DFT results

Ga4Mn (Im-3m, cubic), dilute Al solute by r²SCAN (remark: it replaces Ga) => solution energy E_sol at solute saturation 0.18 eV, volume difference relative to the pure host 0.5 Å³ per solute atom
BaYCuSe3 (Cmcm), Zr on Y's site by r2SCAN+rVV10 with HSE06 band edges (remark: further charges may be stable) => no. of unpaired electrons for defect charge +1 0.00, no. of unpaired electrons for defect charge 0 1
MoVO5 (001) (P4/n, tetragonal), outermost layer O, subsurface V and 4 O by r2SCAN+rVV10 => occupied surface-state energy relative to the VBM 0.36 eV, isotropic part of the surface stress tensor (positive for tension) 0.3 N/m
BeFr2H4 (Pnma, orthorhombic), neutral Fr vacancy defect (Vac_Fr), Wyckoff 4c, x = 0.01, y = 0.25, z = 0.18, francium-rich by r²SCAN => unrelaxed defect formation energy 4.31 eV, change in total magnetization 1 Bohr magnetons
Al2CS (I-42d, tetragonal), C self-interstitial (C_i), at the defect's most favorable μ limit by r2SCAN with HSE06 band edges (remark: further charges may be stable) => defect formation energy at mid-gap 2.75 eV
C14H10N6S4Zn (P21212, orthorhombic), substitutional P on the N site (P_N), 4c site at fractional coordinates (0.05, 0.88, 0.98), chemical potentials from the compound's predicted decomposition products by r2SCAN+rVV10 with HSE06 band edges => defect formation energy at mid-gap 3.49 eV
β-Sb2O3, Cu interstitial defect (Cu_i) by r2SCAN with HSE06 band edges => no. of unpaired electrons for defect charge +3 0.00, no. of unpaired electrons for defect charge +2 1, no. of unpaired electrons for defect charge +1 0.00, no. of unpaired electrons for defect charge -1 0.00
RuNiCa2O6 (20-1) (C2/m, monoclinic), outermost layer half a layer of O, subsurface half a layer of Ru, half a layer of O and Ca by r²SCAN => μ_loc (topmost Ru atoms) 0.76 Bohr magnetons
VNaO2F2 (P21, monoclinic), H interstitial defect (H_i) by r2SCAN with HSE06 band edges (remark: further charges may be stable) => ZPL (h⁺ capture at q = 0) 2.61 eV, structural relaxation energy after a defect of charge 0 captures a hole 1.07 eV, ⟨ħω⟩ (h⁺ capture, initial q = 0) 75 meV, S (Huang–Rhys, lower bound) for h⁺ capture at q = 0 14.3, classical barrier for nonradiative hole capture in charge state 0 0.56 eV, photoluminescence peak energy for radiative recombination of a valence-band hole with the defect in charge state 0 1.54 eV
CdAsP (I212121), (011) surface, ending in half a plane of Cd over As, from the bulk band edges by r²SCAN => conduction band minimum below the vacuum level 3.43 eV
AlB2-type TaB2 (P6/mmm), dilute Sb solute by r²SCAN (remark: it replaces Ta) => solution energy E_sol at solute saturation 6.35 eV, volume difference relative to the pure host 8.2 Å³ per solute atom, vacancy–solute binding energy at the most strongly binding neighbor site 0.87 eV
TaIr (Pmma), (001) surface, ending in Ta over 2 Ir by r²SCAN => electron work function 4.53 eV